{"formula": "orthorhombic HfTi2Si6", "sg": "Cmcm", "xc": "r²SCAN", "formation energy [eV/atom]": -0.54}
{"formula": "tetragonal NbS2", "sg": "I4/mcm", "xc": "r²SCAN", "formation energy [eV/atom]": -1.02, "lab value": "NbS2 (phase not stated): formation enthalpy = -1.23 eV/atom (298.15 K)"}
{"formula": "La4RhSn4", "sg": "C2/m", "xc": "r²SCAN", "formation energy [eV/atom]": -0.90}
{"formula": "orthorhombic SrLaCuTiO6", "sg": "Pmma", "xc": "r²SCAN+U", "formation energy [eV/atom]": -2.89}